At the r2SCAN+D3(BJ) level, monoclinic SSe2 [C2] ((010)-plane biaxial strain: -0.5%) (remark: doubtful: it relaxed to a cell whose proportions differ from the given one's by over 8%) shows a volume of 26.2 Å³/atom.
At the PBEsol level, trigonal AgCl6Cs2Rh [P-3m1] shows a volume of 28.6 Å³/atom.
According to optB88-vdW, hexagonal AsCuSr [P6_3/mmc] has a volume of 23.0 Å³/atom.
At the PBEsol level, orthorhombic AgAl9NbW [Fmm2] shows a volume of 15.6 Å³/atom.